compound & space group & method & remark & result \\
\hline
Cd3SbI3 & Pm-3m & hybrid DFT (HSE06) & - & mean atomic volume 32.5 Å^3/atom \\
C10 Mn2 O10 & C2/c, no. 15 & r²SCAN+rVV10 & - & Mn-site bond length averaged over the 5 nearest neighbours 1.826 angstrom \\
O1-NiO2 & P-3m1 & HSE06+D3 & doubtful: the k-points may have missed a band edge, or a crossing of bands & calculated band-gap energy 2.66 eV \\
F6 Rb2 Re1 & P$\bar{3}$m1, no. 164 & SevenNet-0+D3(BJ) (machine-learned potential) & - & bulk modulus B$_0$ 26 GPa \\